Computed values

## cubic TiCr$_{2}$ [Fd-3m], -0.5% [111] uniaxial strain
DFT-PBEsol results
lowest zone-centre optic mode frequency (negative when imaginary): 235.5 1/cm

## 33R-SiC [R3m], (11-20) in-plane biaxial strain of -1%
DFT-PBEsol results
lowest zone-centre optic mode frequency (negative when imaginary): 81.68 1/cm
mean high-frequency relative permittivity: 7.145
direction-averaged n(0): 2.673
lab value: unstrained SiC (hexagonal, P63mc): refractive index 2.57 (single crystal, at 2000 nm, 298 K); unstrained SiC (phase not stated): electronic permittivity 6.7 (approximate)

## trigonal BaCoAsO$_{6}$ [P312]
DFT-HSE06 results
lowest zone-centre optic mode frequency (negative when imaginary): 92.14 1/cm

## W2SiGe3 [C2]
MACE-MPA-0 (machine-learned potential) results
lowest zone-centre optic mode frequency (negative when imaginary): 70.10 1/cm

## orthorhombic CoPt$_{3}$Si$_{8}$ [Cmmm]
DFT-HSE06 results
lowest zone-centre optic mode frequency (negative when imaginary): 60.74 1/cm

## rhombohedral GeSi$_{8}$C [R3m], at a pressure of 16 GPa
DFT-r2SCAN results
lowest zone-centre optic mode frequency (negative when imaginary): 63.29 1/cm

## trigonal CuAsSe [P-3m1]
DFT-PBEsol results
lowest zone-centre optic mode frequency (negative when imaginary): 49.05 1/cm
phonon contribution to the basal-plane electrical resistivity at 300 K: 43.29 uOhm cm
c-axis ρ$_{e}$-ph at 300 K: 60.76 uOhm cm
total EPC strength λ: 0.479
electron mean free path λ (300 K): 5.290 nm

## cubic YAlF$_{6}$ [Fm-3m], (001) in-plane biaxial strain of -3%
DFT-PBEsol results
lowest zone-centre optic mode frequency (negative when imaginary): -111.5 1/cm
mean high-frequency relative permittivity: 1.984
direction-averaged n(0): 1.408
birefringence (n$_{e}$ − n$_{o}$): 0.004

## full-Heusler TiFe$_{2}$Ge
BEEF-vdW results
lowest zone-centre optic mode frequency (negative when imaginary): 237.5 1/cm

## tetragonal Ti$_{2}$NbTe$_{2}$ [I4/mmm], lattice fixed to that of Hf$_{2}$NbTe$_{2}$
rVV10 results
lowest zone-centre optic mode frequency (negative when imaginary): 38.60 1/cm

## trigonal Ge$_{6}$S$_{5}$Se [P-3m1]
DFT-HSE06 results
lowest zone-centre optic mode frequency (negative when imaginary): -141.2 1/cm

## tetragonal HfPd$_{2}$Ni [I4/mmm]
PET-OMat-S (machine-learned potential) results
lowest zone-centre optic mode frequency (negative when imaginary): 121.5 1/cm